Calculated properties

Calculations on In₃AlP₃As [P3m1, trigonal] (uniaxial strain ε = -0.75% along [0001]) with LDA yield an electron effective mass of 0.05 m_e.
With optB88-vdW, we obtain for RbLiTa₂O₆ [Pmm2, orthorhombic] (uniaxial strain ε = +1% along [100]) an electron effective mass of 0.50 m_e.